An ordered monolayer of the carboxylic acid C12H22O2 (R-COOH → RCOO* + H*, R = undec-10-enyl, H* on a surface anion) on unmodified HfO2(-111) in the monoclinic phase (molecular coverage 4.58 nm⁻², 2 per periodic cell) was studied in rev-vdW-DF2 (remark: this kind of calculation missed its lab check; such tilts were far too large), where its mean tilt of the tails from the surface normal equals 43 degrees. An ordered monolayer of the thiol C11H24S (R-SH → RS* + H*, R = undecyl, H* on a surface anion) on clean TiO2 anatase (101) (molecular coverage 3.45 nm⁻², 2 per periodic cell) was studied in rev-vdW-DF2 (remark: this kind of calculation missed its lab check; such tilts were far too large; protons moved, so the layer isn't quite the equation's product), where its mean tilt of the tails from the surface normal equals 52.5 degrees. Within rev-vdW-DF2, an ordered monolayer of the amine C6H7N (R-NH2 → RNH2*, R = phenyl) on bare α-Al2O3(0001) (5.11 molecules per nm², 2 per cell) (remark: this kind of calculation missed its lab check; such tilts were far too large) is found to have a mean tilt of the tails from the surface normal of 38.5 degrees. An ordered monolayer of the amine C10H6F17N (R-NH2 → RNH2*, R = 1H,1H,2H,2H-perfluorodecyl) on unmodified copper (111) (molecular coverage 3.64 nm⁻², 2 per periodic cell) was studied in rev-vdW-DF2 (remark: this kind of calculation missed its lab check; such tilts were far too large), where its mean tilt of the tails from the surface normal equals 26.5 degrees. Within rev-vdW-DF2, an ordered monolayer of the thiol C4H10S (R-SH → RS* + ½ H2, R = butyl) on bare Mo(110) (4.09 molecules per nm², 2 per cell) (remark: this kind of calculation missed its lab check; such tilts were far too large) is found to have a mean tilt of the tails from the surface normal of 52 degrees. Within rev-vdW-DF2, an ordered monolayer of the alkene C6H12 (Si-H* + R-CH=CH2 → Si-CH2CH2R*, R = butyl) on Si(111):H (1 H per topmost Si) (molecular coverage 3.13 nm⁻², 2 per periodic cell) (remark: this kind of calculation missed its lab check; such tilts were far too large) is found to have a mean tilt of the tails from the surface normal of 58 degrees.